Simulation summary

We ran transition-state theory on optB88-vdW//r2SCAN+rVV10 on the reaction O-H* + HfCl4 → O-HfCl3* + HCl at a full inhibitor layer of dichlorodimethylsilane (bound by SiMe2Cl2 + H* → SiC2H6Cl* + HCl; 2.8 per nm²), less one molecule per cell, on amorphous SiO2 with 4.1 OH per nm² (1.45 nm² cell, gas at 10 Pa) (remark: not checked against measurements; one patch of a glass that a learned potential made; the slab has a lower form; with estimated vibrations) and found that its log10 of the net rate per site in s⁻¹ at 150 °C, ignoring competing reactions is 3.3, its log10 of the net rate per site in s⁻¹ at 250 °C, ignoring competing reactions is 2.5 and its log10 of the net rate per site in s⁻¹ at 350 °C, ignoring competing reactions is 2.1.
We ran r2SCAN-D4//ωB97X-D3(BJ) on the dissociation of SeOF3 into SeOF2 and F in the gas phase (remark: not checked against measurements) and found that its BDE at 0 K is 1.16 eV.
When the step in which adsorbed NH3 and adsorbed F react to give adsorbed NH2 and adsorbed HF on Rh(211) is calculated with harmonic transition-state theory on rev-vdW-DF2 (remark: this method missed its lab check on barriers; a lower minimum lies just before the saddle), the 200 °C forward rate constant per site at unit coverages, log10(k/s⁻¹) is 5.3, the 300 °C forward rate constant per site at unit coverages, log10(k/s⁻¹) is 6.4 and the 400 °C forward rate constant per site at unit coverages, log10(k/s⁻¹) is 7.2.
We ran rev-vdW-DF2 on atomic H adsorbed on Al-terminated RuAl(100) precovered with 14.9 F per nm² (1.07 nm² cell) (remark: the surface itself rearranges) and found that its shortest H–Ru bond length between adsorbate and surface is 1.80 Å.
We ran LAK + Boltzmann transport with a constant mean free path on CrB-type HfNi (geometry optimized at the r²SCAN level, axis convention a < c < b) (remark: the same calculation in r2SCAN missed its lab check; a component's sign depends on the scattering that is assumed) and found that its low-field Hall coefficient R0 for H ∥ a at T = 295 K is 0.434 ×10⁻¹⁰ m³/C, its normal Hall coefficient at 295 K (low field along b, negative for n-type conduction) is 0.898 ×10⁻¹⁰ m³/C, its ordinary weak-field Hall coefficient at 295 K with the field along the c axis (negative for electron-like carriers) is -0.699 ×10⁻¹⁰ m³/C and its ordinary RH at 295 K (low-field limit, directional average, negative if electron-like) is 0.211 ×10⁻¹⁰ m³/C.
When SiH3N(CH3)2 on Si-terminated HfSi(210) (b < c < a setting) is calculated with RPBE//rev-vdW-DF2 (remark: the same calculation in rev-vdW-DF2 missed its lab check), the ΔE_ads (negative for stable adsorption) is -0.61 eV and the ΔE_form (ref. CH4(g), NH3(g), SiH4(g), H2(g)) is 1.52 eV.
We ran r²SCAN on Si-site P (P_Si) in beta-silicon nitride (charge state -1) (remark: such values missed their lab check) and found that its N 1s binding energy shift relative to defect-free bulk in the initial-state approximation (single atom 5.1 Å from the defect centre) is -0.87 eV.
We ran r2SCAN-D4//ωB97X-D3(BJ) on the gas-phase ion-pair formation e⁻ + InMe2(CF3) → InMe(CF3)⁺ + CH3⁻ + e⁻ (remark: not checked against measurements) and found that its Eth (thermochemical, 0 K) is 9.34 eV.
We ran GGA-PBEsol on Y11Ni4In9 [Cmmm] (r2SCAN structure, axes c < a < b) and found that its Sharvin conductance per unit area through the (111) plane is 0.375 ×10¹⁵ S/m².
When an O atom (neighbours Ga at 1.89 Å (which has 4 O), Ga at 1.91 Å (3 O), In at 2.12 Å (5 O); 3.04 Å from the defect) at an O vacancy (charge +1; the missing O was bonded to 1 Ga and 2 Zn; nearest metals Ga at 1.6 Å, Zn at 1.9 Å, Ga at 3.0 Å, Zn at 3.2 Å and Ga at 3.7 Å) in amorphous InGaZnO4 of low density (5.53 g/cm³) is calculated with HSE06 on r2SCAN geometries (remark: not checked against measurements; a learned potential made the glass; this form is never the stable one in HSE06), the ¹⁷O a_iso is -41.3 MHz, the ¹⁷O hyperfine tensor eigenvalue closest to zero is -31.5 MHz, the intermediate-magnitude principal value of the ¹⁷O hyperfine tensor is -31.8 MHz and the ¹⁷O hyperfine principal value (largest in magnitude) is -60.5 MHz.
When Be on C's site in 3C-SiC [F-43m] (charge +4, Be relaxed off the site, like an interstitial beside a vacancy, no free-carrier scattering, 1e20 defects/cm³) is calculated with HSE06 (partly with r2SCAN force constants) + T-matrix and Boltzmann transport (remark: the same calculation in r2SCAN missed its lab check on dopants that give free carriers; the defect's scattering is probably a little low; may not be converged in the phonon mesh; from a small supercell, whose images affect the defect strongly), the κph at 300 K for a 20 nm phonon-boundary scattering length is 27.8 W/mK, the κph at 300 K for a 100 nm phonon-boundary scattering length is 56.6 W/mK and the κph at 300 K for a 1000 nm phonon-boundary scattering length is 99.3 W/mK.
We ran r2SCAN on r2SCAN+rVV10 geometries on one N2 molecule in trigonally bonded (sp²) a-BN (min.-energy site, 1 cell, d(center–nearest atom) = 3.13 Å in pristine glass, min. contact d(N···B) = 2.97 Å) (remark: not checked against measurements; the glass is a bond-switching model; for the intact gas, which may also react with the glass) and found that its E(host + dissolved gas) − E(host) − E(free gas) is 0.00 eV.
We ran RPBE ΔSCF on r2SCAN+rVV10 geometries on a C atom (in C2H5O; bonded to 3 H and C) of reacted EtOH (split into C2H5O (on Ta) and H (on Ta)) on bare (110)-oriented tantalum surface (surface coverage 0.81 nm⁻²) (remark: other products may be lower) and found that its C 1s binding energy (referenced to the Fermi level, calibrated to one measured line) is 285.00 eV.
When gaseous GeBr2I⁺ (singlet, cation of: dibromoiodogermyl radical) is calculated with ωB97X-D3(BJ), the zero-point energy is 0.082 eV.
We ran PBEsol on r2SCAN geometries on interstitial Ca in amorphous Si3N4 (Fermi level in the centre of the gap) (remark: not checked against measurements; a learned potential made the glass; no lower charge was tried; the guest binds to a flaw of the glass in some cells) and found that its equilibrium charge state is 0.00 e.
When the exit-channel complex of the gas-phase MoO2Cl2 + Si2H6 → MoH(O)2Cl + SiH3SiH2Cl ligand exchange (spin multiplicity 1) is calculated with PBE0-D3(BJ)//ωB97X-D3(BJ) (remark: not checked against measurements), the relative enthalpy at 298 K (vs. separated reactants) is 26.9 kJ/mol.
We ran BEEF-vdW on rescaled rev-vdW-DF2 geometries on Ga substituting for one Si atom at a depth of 1.5 Å in Si-terminated IrSi(011) (c > a > b cell setting) (remark: the same calculation in rev-vdW-DF2 missed its lab check on pure metals) and found that its substitution energy of Ga for Si (Ga referenced to gas-phase GaH3 minus 3/2 H2, Si to solid Si) is -0.42 eV and its segregation energy E_seg with respect to the same type of site at a depth of 4.5 Å (negative if this site is favoured) is -0.02 eV.
We ran dielectric-dependent range-separated hybrid r2SCAN on H_ad–Hf_W complex, free-standing 2H-phase WSe2 single layer (remark: depends on the cell's size; the same atoms are lower as another defect; a charge is only barely stable; such values missed their lab check) and found that its E(+1/0) - E_VBM is 0.08 eV, its E_CBM - E(+1/0) is 2.50 eV and its vacuum-referenced (+1/0) charge transition level is -5.69 eV.
We ran r2SCAN+rVV10 on a t-ZrO2 (100) slab in vacuum (P42/nmc, 8 cation layers) (top and bottom surfaces each with 1 HCl added per 37 Å², Miller indices of the 3.6 × 3.6 × 5.2 Å cell) (remark: not checked against measurements; sensitive to the arrangement of H) and found that its absolute vacuum-level difference between the two surfaces is 0.01 eV.
We ran DFT-LDA on polar orthorhombic (Pca21) Hf0.5Zr0.5O2 with Sc on 6.25% of the cation sites and compensating vacancies on 1.56% of the O sites ((001) film at -2% biaxial strain, one quasi-random Hf15Zr15Sc2O63 cell, uniform polarization reversal through the tetragonal structure) (remark: the same calculation in r2SCAN+rVV10 missed its lab check; real films switch at far lower fields) and found that its intrinsic coercive field for forward switching, from the steepest slope of the energy path is 10.5 MV/cm and its intrinsic switching field from the maximum slope of the energy path, backward is 10.2 MV/cm.
When the reaction Mo(PhEt)2(g) + 16 O2(g) → Mo(s) + 16 CO2(g) + 10 H2(g) (PhEt: ethylbenzene) is calculated with RPBE//rev-vdW-DF2 (remark: this method missed its lab check, putting depositions too far uphill), the electronic reaction energy ΔEr is -62.05 eV, the Gibbs free energy change at 200 °C for gaseous reactants and products each at 1 bar is -68.33 eV, the Gibbs free energy change at 300 °C for gaseous reactants and products each at 1 bar is -69.35 eV and the Gibbs free energy change at 400 °C for gaseous reactants and products each at 1 bar is -70.41 eV.
When gaseous AlCl2(SH) is calculated with PBE0-D3(BJ), the dipole moment μ is 1.02 D, the orbital energy of the HOMO is -8.28 eV, the theoretical ε_LUMO − ε_HOMO is 6.99 eV, the zero-point energy (ZPE) is 34.0 kJ/mol, the molar entropy under standard conditions of pressure, 298 K is 338 J/(mol K) and the harmonic IR peak position of the most intense band is 603 cm⁻¹.
We ran DFT-LDA on NaCl-type AlN with 16.7% Li and 16.7% V substitution on the cation sublattice (fully relaxed, single Al32Li8V8N48 SQS) (remark: not checked against measurements) and found that its cell length a is 4.032 Å.
When the Ca adatom on Ca-terminated C15 Al2Ca(100) (ideal cut, lowest-energy termination) is calculated with r²SCAN (remark: not checked against measurements; uses lower magnetic states in which it wasn't relaxed; this ideal face wouldn't be stable in equilibrium), the Vineyard attempt frequency (along the slower of two perpendicular surface axes) is 2.1 THz and the magnitude of the saddle's imaginary frequency (along the slower of two perpendicular surface axes) is 0.8 THz.
When P21/c HfO2 (-3% biaxial strain relative to the polar phase's (011) plane, lowest-energy orientation for this phase) is calculated with r2SCAN+rVV10, the density ρ is 10.090 g/cm³ and the effective polar vibrational mode frequency is 332 cm⁻¹.
We ran RPBE on rescaled r2SCAN geometries on a free-standing (110) nanofilm (thickness 0.41 nm) of ruthenium monosilicide [Pm-3m, no. 221] (number of atomic layers: 2, T: 300 K, transport axis: [001]) (remark: not checked against measurements) and found that its width-normalized ballistic conductance is 5.04 G₀/nm, its Sharvin conductance per unit area is 0.936 ×10¹⁵ S/m², its (G_bal/A)/(G_bal/A)_bulk is 2.11 and its bulk-normalized conductivity (CRTA, same τ as bulk) is 0.937.
When the gas-phase dissociative electron attachment e⁻ + YCl3(NHMe2) → YCl2(NHMe2) + Cl⁻ is calculated with PBE0-D3(BJ)//ωB97X-D3(BJ) (remark: not checked against measurements), the Eth (thermochemical, 0 K) is 2.13 eV.
We ran r2SCAN+rVV10//rev-vdW-DF2 on the formation of SiH3SiH2SiH2* and HF* from Si3H8* and F* on the Si-terminated (021) surface of C49-TiSi2 (lattice constants a < c < b) (remark: not checked against measurements; an adsorbate has partly split) and found that its reaction energy relative to isolated adsorbed species, without coadsorbate interactions is 0.89 eV.
We ran rev-vdW-DF2//r2SCAN+rVV10 on the reaction [C4H10O3P]H* + Hf(NMe2)4 → [C4H10O3P]Hf(NMe2)3* + HNMe2 (Hf(NMe2)4 = tetrakis(dimethylamido)hafnium) at a full inhibitor layer of butylphosphonic acid (bound by BuPO3H2 → PC4H10O3* + ½ H2; 5.7 per nm²), less one molecule per cell, on bare Ru(0001) (1.57 nm² cell) (remark: not checked against measurements; a lower path may exist; an inhibitor lifts off the surface, over an unknown barrier; from a constrained structure, not a true saddle; the reference layer relaxed to a lower form) and found that its ΔETS (vs. separated reactants) is 0.56 eV and its barrier height measured from the adsorbed state is 1.11 eV.
We ran HSE06-D3(BJ)//r2SCAN+rVV10 on methylsilane adsorbed on Si0.5Ge0.5(100)-(2×1), with one H on each dimer atom (1.22 nm² cell) (remark: not checked against measurements; one random arrangement of the alloy) and found that its molecular adsorption energy (negative if bound) is -0.37 eV.
We ran r²SCAN on O-site C with added F close to the a-Al2O3/a-InGaZnO4 interface (2.8 Å into the a-InGaZnO4 from interface 1) (remark: one site in one model; includes a wider rearrangement of the stack; an unsure charge correction; not checked against measurements) and found that its energy of reaction for passivation, atoms referenced to F2 molecules, Fermi energy at midgap of a-InGaZnO4 (negative = exothermic) is -3.52 eV and its reaction energy of passivation by HF with release of 1/2 H2, Fermi level at midgap of amorphous InGaZnO4 (negative = exothermic) is -0.70 eV.
We ran GGA-PBEsol on the antipolar Pbca phase of Hf0.5Zr0.5O2 with Gd and Ta substituted on 12.5% and 12.5% of the cation sites, respectively (fully relaxed, single Hf12Zr12Gd4Ta4O64 SQS) (remark: not checked against measurements; 4f levels left out) and found that its theoretical VBM–CBM gap (counting any defect levels) is 3.4 eV.